Calculated properties

Task: estimate the r2SCAN+rVV10 result for P on the Ni site ($\mathrm{P_{Ni}}$) in trirutile nickel tantalate (1 out of 4).
Answer: substitutional energy 1.96 eV

Q: What does SOGGA give for S on the As site ($\mathrm{S_{As}}$) (next to 3 Ga and 1 In) in InGa$_2$PAs$_2$ (#8) (1 out of 12) (remark: doubtful: it includes the strain energy of another functional's geometry)?
A: The substitutional energy is 0.21 eV.

Q: What does SevenNet-l3i5 (machine-learned potential) give for Ga on the Sn site ($\mathrm{Ga_{Sn}}$) in Sr$_2$Ni$_4$SnAs$_3$ (#115) (1 out of 4)?
A: The substitutional energy is -0.42 eV.

Task: estimate the PBEsol result for Ga on the Sn site ($\mathrm{Ga_{Sn}}$) in SiSn (#216) (1 out of 16) (remark: doubtful).
Answer: substitutional energy 0.03 eV

Q: What does SevenNet-l3i5 (machine-learned potential) give for Se substituting for Bi in MgAgBi (P4/nmm) (1 in 8)?
A: The substitutional energy is -1.31 eV.

Task: estimate the PET-OMAD-S (machine-learned potential) result for Ga on the Si site ($\mathrm{Ga_{Si}}$) in MgRuRhSi (#216) (1 out of 8).
Answer: substitutional energy 0.88 eV

Q: What does SOGGA11 give for Zr on the Np site ($\mathrm{Zr_{Np}}$) in NpIn$_3$ (#221) (1 out of 8) (remark: doubtful)?
A: The substitutional energy is -2.61 eV.

Q: What does PET-OMat-S+D3(BJ) (machine-learned potential) give for B substituting for Si in MgCu2SiS4 (Pmn21) (1 in 4)?
A: The substitutional energy is 0.90 eV.

Task: estimate the PBEsol result for Pd on the Cr site ($\mathrm{Pd_{Cr}}$) in 211 MAX phase chromium aluminium carbide (1 out of 16) (remark: doubtful: the cells may be in different spin or electronic states, so their differences needn't come from the stated change).
Answer: substitutional energy 1.05 eV

Q: What does r2SCAN give for Cd on the Mn site ($\mathrm{Cd_{Mn}}$) (site 1 of 2) in Mn$_4$CrSe$_8$ (#166) (1 out of 8)?
A: The substitutional energy is 0.99 eV.

Task: estimate the r2SCAN+rVV10 result for Sn on the Mg site ($\mathrm{Sn_{Mg}}$) in Mg$_6$Si$_2$N (#225) (1 out of 48) (remark: doubtful).
Answer: substitutional energy 1.01 eV

Q: What does MS-B86bl give for Ti substituting for Sc (site 2 of 3) in Sc5Ir3 (P-1) (1 in 20) (remark: doubtful: it includes the strain energy of another functional's geometry)?
A: The substitutional energy is 0.52 eV.

Q: What does HSE06 give for Lu on the Ti site ($\mathrm{Lu_{Ti}}$) in TiCr$_2$ (#227) (1 out of 8)?
A: The substitutional energy is 2.20 eV.

Task: estimate the r2SCAN+SOC result for Si on the P site ($\mathrm{Si_{P}}$) in In$_3$NP$_2$ (#44) (1 out of 10) (remark: doubtful: it includes the strain energy of another functional's geometry).
Answer: substitutional energy 2.01 eV

Task: estimate the PET-MAD-S 1.6 (machine-learned potential) result for Ti on the Zr site ($\mathrm{Ti_{Zr}}$) in ZrNbSi$_2$As$_2$ (#99) (1 out of 4).
Answer: substitutional energy 0.52 eV

Task: estimate the MACE-MPA-0 (machine-learned potential) result for Cu substituting for Pt in Pt2Al (Fm-3m) (1 in 16).
Answer: substitutional energy 1.09 eV